HSE06 run on As2 Cl1 La3 O7 [P42/mnm, no. 136] finished: high-frequency dielectric constant ε_∞ = 3.45, real part of the refractive index = 1.86, optical birefringence = 0.015, optical reflectivity at photon energies below E_g = 0.090, electronic dipole polarizability = 25.5 Å³ per formula unit
r²SCAN run on intermetallic TbCr4Al8 [I4/mmm, no. 139] finished: rms atomic displacement of terbium per Cartesian direction at 0 K = 0.034 Å, rms atomic displacement of chromium per Cartesian direction at 0 K = 0.041 Å, rms atomic displacement of aluminum per Cartesian direction at 0 K = 0.052 Å
r²SCAN run on nickel ruthenium selenide (NiRuSe4) [P21/c, no. 14], at 600 K finished: phonon frequency at 50% of cumulative κ_lat (grain size 100 nm) = 91 1/cm, phonon frequency at 90% of cumulative κ_lat (grain size 100 nm) = 154 1/cm
r2SCAN + SOC run on Ag2Cu2TiS4 [I-42m], electrons finished: thermoelectric power at 600 K and a carrier density of 1e+18 cm⁻³ = -766 uV/K, thermoelectric power at 600 K and a carrier density of 1e+19 cm⁻³ = -568 uV/K, thermoelectric power at 600 K and a carrier density of 1e+20 cm⁻³ = -371 uV/K, thermoelectric power at 600 K and a carrier density of 1e+21 cm⁻³ = -188 uV/K
r2SCAN + SOC run on La2 O4 [C2/m, no. 12], p-type conduction finished: highest power factor normalised by the relaxation time at room temperature = 20 ×10¹⁰ W/(m K² s), highest power factor normalised by the relaxation time at 600 K = 28 ×10¹⁰ W/(m K² s), highest power factor normalised by the relaxation time at 900 K = 30 ×10¹⁰ W/(m K² s)
HSE06 + SOC run on rhombohedral BiAlO3 [R3c, no. 161], CB electrons finished: thermoelectric power at 600 K and a carrier density of 1e+18 cm⁻³ = -576 uV/K, thermoelectric power at 600 K and a carrier density of 1e+19 cm⁻³ = -379 uV/K, thermoelectric power at 600 K and a carrier density of 1e+20 cm⁻³ = -190 uV/K, thermoelectric power at 600 K and a carrier density of 1e+21 cm⁻³ = -58 uV/K
r²SCAN run on Al2 C1 Te1 [I-42d, no. 122] finished: position of the strongest Raman peak = 316 1/cm, Raman peak area percent (strongest line) = 43, Raman efficiency of the strongest peak = 1200 ×10⁻⁹ per cm per sr, total Raman scattering efficiency S = 2900 ×10⁻⁹ per cm per sr, mean ε_∞ = 8.37
r²SCAN run on O1 Sb1 Y1 Zn1 [P4/nmm, no. 129], at 600 K finished: phonon frequency below which 50% of the heat is carried = 59 1/cm, phonon frequency below which 90% of the heat is carried = 392 1/cm